Simulation summary

Crystal	Case	Method	Remark	Segregation energy from its most stable form, off the lattice sites beside an empty Cu site, in bulk CuAl2 (negative if bound) [eV]
S substituting for Cu at the coincidence interface of Al-terminated θ-CuAl2(001) with O-terminated α-quartz SiO2(0001)	substituting on the most open Cu site, one solute atom per 1.08 nm², matched at 3:5 surface cells, rotated by 15°, SiO2 strained by 3.5% and -0.4%	DFT (r2SCAN)	not checked against measurements; an idealized interface, with no sites tried inside the SiO2; the partner has distorted; the solute relaxes over 1 Å off that site	-2.39